ZnCdS2 (P-4m2)
functional: PBEsol+D3(BJ)
polycrystalline shear modulus in the Voigt-Reuss-Hill approximation: 23.50 GPa
aggregate Young's modulus Y (VRH): 64.68 GPa
ΔH_mix relative to CdS (F-43m) and ZnS (F-43m): 12.85 meV/atom
Poisson's ratio from the Hill-averaged bulk and shear moduli: 0.376
polycrystalline P-wave velocity: 4.981 km/s
polycrystalline transverse sound velocity: 2.219 km/s

HfPtSi2 (Pmn2_1)
functional: PET-OMAD-S (machine-learned potential)
polycrystalline shear modulus in the Voigt-Reuss-Hill approximation: 61.94 GPa
aggregate Young's modulus Y (VRH): 166.2 GPa

CdHgZr2S6 (R32)
functional: PET-MAD-S 1.6 (machine-learned potential)
polycrystalline shear modulus in the Voigt-Reuss-Hill approximation: 32.66 GPa
aggregate Young's modulus Y (VRH): 87.30 GPa
frequency of the highest optical mode at Γ in the computed cell: 405.5 cm-1
Poisson's ratio from the Hill-averaged bulk and shear moduli: 0.336
polycrystalline P-wave velocity: 5.115 km/s
polycrystalline transverse sound velocity: 2.540 km/s

PtPb4 (Ccce)
functional: PBEsol
polycrystalline shear modulus in the Voigt-Reuss-Hill approximation: 11.80 GPa
aggregate Young's modulus Y (VRH): 32.96 GPa

Fe3Ag (Pm-3m)
functional: EAM (force field)
polycrystalline shear modulus in the Voigt-Reuss-Hill approximation: 42.30 GPa
aggregate Young's modulus Y (VRH): 112.8 GPa
frequency of the highest optical mode at Γ in the computed cell: 223.9 cm-1
enthalpy of mixing ΔH_mix with respect to pure Fm-3m silver and Fm-3m iron: 13.85 meV/atom
Poisson's ratio from the Hill-averaged bulk and shear moduli: 0.333
polycrystalline P-wave velocity: 4.508 km/s

cubic InN
functional: PBEsol
remark: doubtful
polycrystalline shear modulus in the Voigt-Reuss-Hill approximation: 49.24 GPa
aggregate Young's modulus Y (VRH): 132.0 GPa
C11: 171.4 GPa
C12: 120.5 GPa
C44: 76.43 GPa
Poisson's ratio from the Hill-averaged bulk and shear moduli: 0.340

MgAl3Si8 (R-3m)
functional: PET-OMat-S (machine-learned potential)
polycrystalline shear modulus in the Voigt-Reuss-Hill approximation: 29.13 GPa
aggregate Young's modulus Y (VRH): 76.47 GPa
C11: 122.0 GPa
C12: 51.82 GPa
C13: 42.32 GPa
C33: 99.97 GPa

Ga4AlP5 (I-4m2)
functional: PET-MAD-S 1.6 (machine-learned potential)
polycrystalline shear modulus in the Voigt-Reuss-Hill approximation: 48.71 GPa
aggregate Young's modulus Y (VRH): 121.1 GPa
C11: 152.2 GPa
C12: 25.89 GPa
C13: 56.73 GPa
C33: 122.7 GPa